The (100) surface of In2GeSTe2 in I4mm (8.4 Å film) was studied in vdW-DF2 (remark: doubtful: it includes the strain energy of another functional's geometry), where its E_surf equals 0.03 J m-2.

Within GGA-PBEsol, the (100) surface of FeTi2Si2 in P4/mbm (6.0 Å film) (remark: doubtful: the cells may be in different spin or electronic states, so their differences needn't come from the stated change) is found to have an E_vac − E_F of 4.30 eV.

triclinic Sc5CNCl7 in P-1 (two widely spaced dopants) was studied in HSE06 hybrid DFT, where its average DOS within approximately ±0.4 eV of the Fermi level equals 0.184 states/eV per atom.

Within MS-B86bl, the orthorhombic FeCo3Ge (0 0 1) surface in Cmcm (slab thickness = 7.9 Å) is found to have an average DOS within approximately ±0.2 eV of the Fermi level of 0.582 states/eV per atom, a spin polarisation near the Fermi level of -24.34 % and a largest single-site spin moment (m_max) of 3.065 μ_B.

The (10-10) surface of HfTiGe in P-62m (12.1 Å film) was studied in BEEF-vdW, where its E_vac − E_F equals 4.00 eV.

Within r²SCAN+SOC, Nb5GaSb2 in C2/c is found to have an average DOS within approximately ±0.4 eV of the Fermi level of 0.534 states/eV per atom.

Within GGA-PBEsol, hexagonal Nb2RhAl3 in P63/mmc is found to have an average DOS within approximately ±0.4 eV of the Fermi level of 0.579 states/eV per atom.

A neutral zinc vacancy defect (VZn) in cubic TiCoNiZn in F-43m (calculated in a cell of 32 atoms) was studied in MS-PBEl, where its average DOS within approximately ±0.4 eV of the Fermi level equals 0.698 states/eV per atom.